r2SCAN meta-GGA gives an O atom (bonded to 1 In, 2 Ga and 1 Zn at 1.83 to 2.26 Å) in amorphous InGaZnO4 (a-InGaZnO4) (defect-free quenched configuration #7) (remark: such values missed their lab check; a learned potential made the glass) a ¹⁷O quadrupolar coupling constant C_Q of -2.45 MHz and an EFG tensor asymmetry of 0.40.
rev-vdW-DF2 predicts that the surface reaction CH3CH2I_ads → CH2CH2I_ads + H_ads on Mo(110) with 2.7 × 10¹⁴ cm⁻² of preadsorbed CH2CHCH2 (in-plane cell area 1.12 nm²) (remark: not checked against measurements) has a reaction energy for separately adsorbed reactants and products of 0.06 eV.
ωB97M-V//ωB97X-D3(BJ) predicts that the gas-phase dissociation Ru(chd)(CO)3⁺ → Ru(CO)3 + chd⁺ (chd: 1,3-cyclohexadiene) (remark: not checked against measurements) has a dissociation energy (T = 0 K) of 3.35 eV.
CCSD(T)//ωB97X-D3(BJ) gives the gas-phase dissociation SiMe2Cl → SiMeCl + CH3 (remark: not checked against measurements) a bond dissociation energy D_0 of 2.36 eV.
transition-state theory on CCSD(T)//PBE0-D3(BJ) with Lindemann falloff predicts that the gas-phase reaction HCHO → CO + H2 (remark: the same calculation in ωB97M-V missed its lab check on main-group rates) has a base-10 logarithm of the reaction rate constant in s⁻¹ at 300 °C in N2 at 100 Pa of -20.5.
RPBE//r2SCAN+rVV10 predicts that the removal of one surface atom as SiCl4(g) on (0001) face of α-quartz SiO2 with 9.7 geminal silanols per nm², after 6.3 OH per nm² were substituted by Cl (surface area of 1.44 nm² per cell) (remark: not checked against measurements; an upper bound) has a ΔE_rem (minimum over sites found, any ligands supplied by the surface) of 2.52 eV.
rev-vdW-DF2 predicts that the reaction W((CH3)3CN)2(N(CH3)2)2* + H* → W((CH3)3CN)2(N(CH3)2)* + HN(CH3)2* on W(110) (remark: this method missed its lab check) has a ΔE‡ from the separately adsorbed reactants of 1.48 eV.
r2SCAN meta-GGA predicts that Re3N (space group P-6m2) (remark: not checked against measurements) has a product of bulk resistivity and electron mean free path for current along a, with constant mean free path of 10.4 ×10⁻¹⁶ Ω m², a ρλ along the c axis at constant λ of 6.23 ×10⁻¹⁶ Ω m² and an orientation-averaged ρ₀λ figure of merit in the constant-mean-free-path approximation of 8.50 ×10⁻¹⁶ Ω m².